Calculated properties

Within PET-MAD-S 1.6 (machine-learned potential), a neutral Ga vacancy (site 1 of 4) in La2NiGa10 (I4/mmm) (26-atom cell, from the pure elements) is found to have a defect formation energy of 0.45 eV.

Within DFT (PBEsol), a neutral Te-on-Mn antisite (Te<sub>Mn</sub>) in MnCuRbTe<sub>2</sub> (Imm2) (30-atom host supercell, chemical potentials taken from the elemental phases) (remark: doubtful: it relaxed to a cell whose proportions differ from the given one's by over 8%) is found to have a defect formation energy of 2.17 eV.

Within DFT (r2SCAN), a neutral In-on-Sr antisite (In<sub>Sr</sub>) in InZn<sub>3</sub>Pt<sub>4</sub>Sr<sub>2</sub> (P-4m2) (30-atom host supercell, chemical potentials taken from the elemental phases) is found to have a defect formation energy of 2.30 eV.

A neutral Ge-on-Sn antisite (Ge<sub>Sn</sub>) (site 4 of 5) in Sn<sub>5</sub>Ge<sub>2</sub>Si<sub>5</sub> (P3m1) (36-atom host supercell, chemical potentials taken from the elemental phases) was studied in DFT (PBEsol), where its defect formation energy equals -0.14 eV.

Within DFT (LDA), a neutral Al-on-Sb antisite (Al<sub>Sb</sub>) (6-fold site) in AlIn<sub>5</sub>As<sub>3</sub>Sb<sub>3</sub> (Amm2) (24-atom host supercell, chemical potentials taken from the elemental phases) (remark: doubtful: it includes the strain energy of another functional's geometry) is found to have a defect formation energy of 0.84 eV.

Within hybrid DFT (HSE06), a neutral Ca-on-Pd antisite (Ca<sub>Pd</sub>) (site 2 of 3) in CuPd<sub>4</sub>Ca<sub>2</sub>As<sub>3</sub> (P-4m2) (30-atom host supercell, chemical potentials taken from the elemental phases) (remark: doubtful: it includes the strain energy of another functional's geometry) is found to have a defect formation energy of -0.41 eV.

Within hybrid DFT (HSE06), a neutral Al-on-Pt antisite (site 1 of 3) in Ca2Pt4Al3Si (P-4m2) (30-atom cell, from the pure elements) (remark: doubtful: it includes the strain energy of another functional's geometry) is found to have a defect formation energy of 2.01 eV.

Within r2SCAN+rVV10, neutral interstitial N (N<sub>i</sub>) in Cu<sub>7</sub>Ag<sub>2</sub> (C2/m) (27-atom cell, Ag-rich growth conditions) is found to have a defect formation energy of 1.54 eV.

A neutral Y-on-Cu antisite (Y<sub>Cu</sub>) (12-fold site) in Al<sub>2</sub>Cu<sub>3</sub>Y (Cmmm) (36-atom host supercell, chemical potentials taken from the elemental phases) was studied in DFT (r2SCAN), where its defect formation energy equals 2.53 eV.

A neutral Rh-on-Ta antisite (next to 8 Rh and 4 Ta) in Ta3IrRh2 (P4/mmm) (24-atom cell, from the pure elements) was studied in DFT (r2SCAN), where its defect formation energy equals -0.20 eV.

Within hybrid DFT (HSE06), a neutral vacant Se site (Va<sub>Se</sub>) in GeSe<sub>2</sub> (I-42d) (30-atom cell, Ge-rich growth conditions) (remark: doubtful: it includes the strain energy of another functional's geometry) is found to have a defect formation energy of 1.02 eV.

Within r2SCAN+rVV10, neutral interstitial He (He<sub>i</sub>) in Al<sub>3</sub>Sc<sub>5</sub> (P4/mmm) (32-atom cell, Sc-rich growth conditions) (remark: doubtful: it includes the strain energy of another functional's geometry) is found to have a defect formation energy of 1.80 eV.

Within DFT (PBEsol), a neutral vacant Sr site (Va<sub>Sr</sub>) in Zn<sub>2</sub>CaSrSi<sub>2</sub> (P-3m1) (24-atom host supercell, chemical potentials taken from the elemental phases) is found to have a defect formation energy of 3.50 eV.

A neutral vacant Ta site (Va<sub>Ta</sub>) in RhRu<sub>2</sub>Ta (P4/mmm) (32-atom host supercell, chemical potentials taken from the elemental phases) was studied in BEEF-vdW (remark: doubtful: it includes the strain energy of another functional's geometry), where its defect formation energy equals 4.26 eV.

Within MACE-MPA-0+D3(BJ) (machine-learned potential), a neutral Se-on-Sb antisite in SbSeCl (P21/m) (24-atom cell, from the pure elements) is found to have a defect formation energy of 1.47 eV.

A neutral vacant Se site (Va<sub>Se</sub>) (next to 3 In) in a sheet of InSe<sub>2</sub> (24-atom cell, In-rich growth conditions) was studied in r2SCAN+D3(BJ)-ATM, where its defect formation energy equals 1.35 eV.